r²SCAN+rVV10 run on Si(100)-(2×1), with one Cl on each dimer atom, etch step (*Si)2(*SiCl)SiCl + HF(g) → (*Si)2(*SiCl)SiF + HCl(g) (HF replacing Cl), 1.18 nm² cell (remark: this method missed its lab check on barriers) finished: activation barrier (from the adsorbed state) = 1.06 eV, transition-state energy (relative to the separated reactants) = 0.88 eV, reverse barrier (from the adsorbed products) = 1.22 eV
DFT-LDA run on polar orthorhombic (Pca21) Hf0.5Zr0.5O2 with Ce on 6.25% of the cation sites, (001) film at +2% biaxial strain, one quasi-random Hf15Zr15Ce2O64 cell, single domain, axis 1 the long one and 3 along the polarization as counted from fluorite (remark: not checked against measurements) finished: elastic constant C11 = 310 GPa, elastic constant C22 = 375 GPa, elastic constant C33 = 344 GPa, elastic constant C23 = 120 GPa, elastic constant C13 = 99 GPa, elastic constant C12 = 110 GPa